{"formula": "orthorhombic YSc2In2N5", "sg": "Imm2", "xc": "DFT (PBEsol)", "a [Å]": 3.279, "b-axis length [Å]": 4.648, "lattice constant c [Å]": 16.21, "mass per unit volume [g/cm³]": 6.434, "average nearest-neighbour interatomic distance [Å]": 2.267, "shortest In–X distance (X in the first shell) [Å]": 2.295}
{"formula": "tetragonal potassium niobium oxide", "case": "+2% axial strain along [100] at fixed cross-section", "xc": "HSE06@PBE", "theoretical lowest direct bandgap [eV]": 4.225}
{"formula": "BiSbSe3", "case": "isolated sheet, isotropic in-plane strain of +1%", "xc": "DFT (LDA)", "CBM depth below vacuum [eV]": 5.20}
{"formula": "orthorhombic HfNb3O8", "sg": "Immm", "case": "-1.6% (001) biaxial strain", "xc": "DFT (PBEsol)", "electronic density of states near the Fermi level (within about 0.4 eV) [states/eV per atom]": 0.488, "elastic strain energy [meV per atom]": 10.81, "mean in-plane stress (negative in compression) [GPa]": -9.449}
{"formula": "monoclinic Ta3TiC4", "sg": "C2/m", "xc": "DFT (PBE)", "theoretical energy gap [eV]": 0.00}
{"formula": "rhombohedral AgLiNb2O6", "sg": "R3", "case": "constrained to the NaLiNb2O6 lattice", "xc": "DFT (PBE)", "remark": "doubtful", "m_h* (harmonic average over directions) [m_0]": 1.934}
{"formula": "orthorhombic ordered TiSi0.5Ge0.5", "sg": "Pmmm", "case": "+1% (001) biaxial strain", "xc": "PBE+SOC", "electronic density of states near the Fermi level (within about 0.2 eV) [states/eV per atom]": 0.594}
{"formula": "orthorhombic CuGaPCl", "sg": "I212121", "xc": "PET-OMAD-S (machine-learned potential)", "volume per atom [Å³ per atom]": 20.2}